{"formula": "Mg2NiAu", "sg": "Fm-3m, no. 225", "xc": "DFT-PBEsol", "incompressibility [GPa]": 96}
{"formula": "AgZnBiO4", "sg": "I-4, no. 82", "xc": "MACE-MPA-0 (machine-learned potential)", "remark": "doubtful: it relaxed to a cell whose proportions differ from the given one's by over 8%", "incompressibility [GPa]": 39}
{"formula": "Cs2RuO2Cl4", "sg": "I4/mmm, no. 139", "xc": "MACE-MPA-0 (machine-learned potential)", "incompressibility [GPa]": 11}
{"formula": "Al7P2As3Sb2", "sg": "R3m", "xc": "PET-MAD-S 1.6 (machine-learned potential)", "incompressibility [GPa]": 65}
{"formula": "YAlO3", "sg": "P3m1", "xc": "GAM", "incompressibility [GPa]": 57, "measured": "YAlO3 (Pnma): bulk modulus = 192 GPa"}
{"formula": "HfLu2Au", "sg": "P4/mmm, no. 123", "xc": "DFT-HSE06", "incompressibility [GPa]": 77}
{"formula": "MoFe8", "sg": "I4/mmm", "xc": "DFT-PBEsol", "remark": "doubtful", "incompressibility [GPa]": 226}
{"formula": "ZrTiW4Mo6", "sg": "C2/m, no. 12", "xc": "DFT-PBEsol", "incompressibility [GPa]": 255}
{"formula": "CaAl2TiO6", "sg": "R3, no. 146", "xc": "MACE-MPA-0 (machine-learned potential)", "incompressibility [GPa]": 173}
{"formula": "RbMgAuSe2", "sg": "Cmme, no. 67", "xc": "PET-OMAD-S (machine-learned potential)", "incompressibility [GPa]": 22}
{"formula": "Be2Nb", "sg": "P6/mmm, no. 191", "xc": "PET-MAD-S 1.6 (machine-learned potential)", "incompressibility [GPa]": 147}
{"formula": "CuInBi", "sg": "P6_3mc, no. 186", "xc": "DFT-PBEsol", "incompressibility [GPa]": 63}
{"formula": "Ti3WRu2", "sg": "P4/mmm, no. 123", "xc": "DFT-PBEsol", "incompressibility [GPa]": 224}
{"formula": "VMoGe4", "sg": "C2/m, no. 12", "xc": "DFT-PBEsol", "incompressibility [GPa]": 163}
{"formula": "AgCuBi", "sg": "I4mm, no. 107", "xc": "PET-OMAD-S (machine-learned potential)", "incompressibility [GPa]": 84}
{"formula": "Ca3SSe2", "sg": "Immm, no. 71", "xc": "PET-OMAD-S (machine-learned potential)", "incompressibility [GPa]": 53}
{"formula": "Ta2VSi2", "sg": "P4/mbm, no. 127", "xc": "PET-OMAD-S (machine-learned potential)", "incompressibility [GPa]": 200}
{"formula": "MgY2SnN4", "sg": "I-42m, no. 121", "xc": "DFT-PBEsol", "incompressibility [GPa]": 115}
{"formula": "W2IrRh", "sg": "Cmmm, no. 65", "xc": "DFT-PBEsol", "incompressibility [GPa]": 344}
{"formula": "Pb3GeSe4", "sg": "R-3m, no. 166", "xc": "DFT-PBEsol", "incompressibility [GPa]": 56}
{"formula": "CsNa2Bi", "sg": "Fm-3m, no. 225", "xc": "DFT-PBEsol", "incompressibility [GPa]": 17}
{"formula": "Sc3Pd2Ga", "sg": "P4/mmm, no. 123", "xc": "PET-OMat-S (machine-learned potential)", "incompressibility [GPa]": 98}
{"formula": "Ti2Ta5W", "sg": "C2, no. 5", "xc": "DFT-PBEsol", "incompressibility [GPa]": 190}
{"formula": "Pd3Ag3Sn2", "sg": "P-6m2", "xc": "SevenNet-l3i5 (machine-learned potential)", "incompressibility [GPa]": 113}